DFT results

crystal	system	functional	result
gaseous SnH3(SiH3)	name: trihydrido(silyl)tin	ωB97X-D3(BJ)	Sn–H distance (center to ligand) 1.702 Å; Sn–Si distance 2.533 Å; θ_H-Sn-H 108 degrees; H–Sn–Si angle 111 degrees
gaseous SnH2Br	name: bromodihydridotin	ωB97X-D3(BJ)	Sn–H distance (center to ligand) 1.715 Å; Sn–Br distance 2.470 Å; Br–Sn–H angle 106 degrees; θ_H-Sn-H 111 degrees
gaseous SnH2(OH)⁺	singlet, cation of: dihydrido(hydroxo)tin	ωB97X-D3(BJ)	Sn–H distance (center to ligand) 1.669 Å; Sn–O distance 1.889 Å; θ_H-Sn-H 132 degrees; smallest angle subtended at tin by its hydrogen and oxygen neighbours 110 degrees; widest angle at tin between Sn–H and Sn–O bonds 118 degrees
gaseous SnH(CF3)	name: hydrido(trifluoromethyl)tin	ωB97X-D3(BJ)	Sn–H distance 1.758 Å; Sn–C distance 2.248 Å; C–Sn–H angle 89 degrees
gaseous SnH3(SH)⁺	doublet, cation of: trihydrido(sulfanyl)tin	ωB97X-D3(BJ)	Sn–H distance (center to ligand) 1.682 Å; Sn–S distance 2.585 Å; minimum H-Sn-H angle 117 degrees; largest H–Sn–H bond angle 119 degrees; H–Sn–S angle 98 degrees
gaseous SnHEt3	-	PBE0-D3(BJ)	Sn-L bond length (L bound through H) 1.725 Å; Sn-L bond length (L bound through C) 2.159 Å; central Sn atomic charge from intrinsic atomic orbitals 0.96 e; Bader charge of the central Sn atom 1.50 e
gaseous SnH2(AsH3)⁺	doublet, cation of: (arsine)dihydridotin	ωB97X-D3(BJ)	Sn–H distance (center to ligand) 1.699 Å; Sn–As distance 2.653 Å; As–Sn–H angle 100 degrees; θ_H-Sn-H 117 degrees
gaseous SnHBr	name: bromohydridotin	ωB97X-D3(BJ)	Sn–H distance 1.765 Å; Sn–Br distance 2.498 Å; Br–Sn–H angle 93 degrees
gaseous SnH2(NHMe2)	-	PBE0-D3(BJ)	Sn-L bond length (L bound through H) 1.783 Å; Sn-L bond length (L bound through N) 2.358 Å; central Sn atomic charge from intrinsic atomic orbitals 0.13 e; Bader charge of the central Sn atom 0.79 e
gaseous SnHCl2⁺	singlet, cation of: dichlorohydridotin	ωB97X-D3(BJ)	Sn–H distance 1.673 Å; Sn–Cl distance (center to ligand) 2.219 Å; θ_Cl-Sn-Cl 115 degrees; Cl–Sn–H angle 123 degrees
gaseous SnH(OMe)2	name: hydridodimethoxotin	ωB97X-D3(BJ)	Sn–H distance (center to ligand) 1.726 Å; Sn–O distance (center to ligand) 1.971 Å; smallest angle subtended at tin by its hydrogen and oxygen neighbours 104 degrees; widest angle at tin between Sn–H and Sn–O bonds 105 degrees; θ_O-Sn-O 106 degrees
gaseous SnH2(CO)	name: carbonyldihydridotin	ωB97X-D3(BJ)	Sn–H distance (center to ligand) 1.763 Å; Sn–C distance 2.409 Å; C–Sn–H angle 80 degrees; θ_H-Sn-H 92 degrees
gaseous SnH3(CF3)	-	PBE0-D3(BJ)	Sn-L bond length (L bound through H) 1.701 Å; Sn-L bond length (L bound through C) 2.206 Å; central Sn atomic charge from intrinsic atomic orbitals 0.67 e; Bader charge of the central Sn atom 1.45 e
gaseous SnH3Br⁺	doublet, cation of: bromotrihydridotin	ωB97X-D3(BJ)	Sn–H distance (center to ligand) 1.678 Å; Sn–Br distance 2.703 Å; smallest angle subtended at tin by its bromine and hydrogen neighbours 92 degrees; widest angle at tin between Sn–Br and Sn–H bonds 98 degrees; minimum H-Sn-H angle 118 degrees; largest H–Sn–H bond angle 120 degrees
gaseous SnHF2⁻	singlet, anion of: difluorohydridotin	ωB97X-D3(BJ)	Sn–H distance 1.812 Å; Sn–F distance (center to ligand) 2.018 Å; θ_F-Sn-F 96 degrees; F–Sn–H angle 93 degrees
gaseous SnH2(vinyl)	name: dihydrido(vinyl)tin	ωB97X-D3(BJ)	Sn–H distance (center to ligand) 1.715 Å; Sn–C distance (center to ligand) 2.120 Å; smallest angle subtended at tin by its carbon and hydrogen neighbours 107 degrees; widest angle at tin between Sn–C and Sn–H bonds 111 degrees; θ_H-Sn-H 110 degrees
gaseous SnH2I2	-	PBE0-D3(BJ)	Sn-L bond length (L bound through H) 1.702 Å; Sn-L bond length (L bound through I) 2.676 Å; central Sn atomic charge from intrinsic atomic orbitals 0.66 e; Bader charge of the central Sn atom 1.40 e
gaseous SnH3Me⁺	doublet, cation of: trihydrido(methyl)tin	ωB97X-D3(BJ)	Sn–H distance (center to ligand) 1.680 Å; Sn–C distance 2.517 Å; C–Sn–H angle 96 degrees; θ_H-Sn-H 119 degrees
gaseous SnH3(OMe)⁺	doublet, cation of: trihydrido(methoxo)tin	ωB97X-D3(BJ)	Sn–H distance (center to ligand) 1.679 Å; Sn–O distance 2.184 Å; minimum H-Sn-H angle 118 degrees; largest H–Sn–H bond angle 119 degrees; smallest angle subtended at tin by its hydrogen and oxygen neighbours 96 degrees; widest angle at tin between Sn–H and Sn–O bonds 98 degrees
gaseous SnHBr2⁻	singlet, anion of: dibromohydridotin	ωB97X-D3(BJ)	Sn–H distance 1.781 Å; Sn–Br distance (center to ligand) 2.626 Å; θ_Br-Sn-Br 98 degrees; Br–Sn–H angle 92 degrees
gaseous SnH(NH2)	name: amidohydridotin	ωB97X-D3(BJ)	Sn–H distance (center to ligand) 1.771 Å; Sn–N distance 2.005 Å; H–Sn–N angle 92 degrees
gaseous SnH3(vinyl)	name: trihydrido(vinyl)tin	ωB97X-D3(BJ)	Sn–H distance (center to ligand) 1.703 Å; Sn–C distance (center to ligand) 2.117 Å; smallest angle subtended at tin by its carbon and hydrogen neighbours 107 degrees; widest angle at tin between Sn–C and Sn–H bonds 111 degrees; minimum H-Sn-H angle 108 degrees; largest H–Sn–H bond angle 110 degrees
gaseous SnH2(NCMe)	NCMe: acetonitrile	PBE0-D3(BJ)	Sn-L bond length (L bound through H) 1.774 Å; Sn-L bond length (L bound through N) 2.346 Å; central Sn atomic charge from intrinsic atomic orbitals 0.17 e; Bader charge of the central Sn atom 0.83 e
gaseous SnHF2	name: difluorohydridotin	ωB97X-D3(BJ)	Sn–H distance 1.735 Å; Sn–F distance (center to ligand) 1.921 Å; θ_F-Sn-F 102 degrees; F–Sn–H angle 106 degrees
gaseous SnH2(C2H4)	-	PBE0-D3(BJ)	Sn-L bond length (L bound through H) 1.764 Å; r_min(Sn–C), centre to ligand 2.502 Å; longest center-to-ligand Sn-C distance 2.699 Å; central Sn atomic charge from intrinsic atomic orbitals 0.23 e; Bader charge of the central Sn atom 0.81 e